crystal & space group & system & theory & computed electronic band gap [eV] \\
\hline
KNa2AuSe2 & Pnnm & - & HSE06 & 3.19 \\
Sc4N2SbTe & P-6m2, hexagonal & - & HSE06 & 0.00 \\
ordered InAl0.5Ga0.5BAs3 & P1, triclinic & same cell size and shape as In2AlGaB2P6 & SCAN+rVV10 & 0.42 \\
Pd2CuZn5 & I4/mmm, tetragonal & - & HSE06 & 0.00 \\